DFT results

PuB4O8 (C2/c) was studied in DFT (r2SCAN), where its energy above hull (E<sub>hull</sub>) equals 6 meV per atom, its cohesive energy (E<sub>coh</sub>) equals 6.68 eV atom⁻¹, its mass per unit volume equals 6.23 g/cm3 and its formation energy with SOC equals -2.786 eV atom⁻¹.